{"formula": "hexagonal BaCl2", "case": "-1% strain applied along the [11-20] axis", "xc": "SevenNet-l3i5+D3(BJ) (machine-learned potential)", "remark": "without LO-TO splitting", "highest optical phonon frequency at Γ [cm^-1]": 220}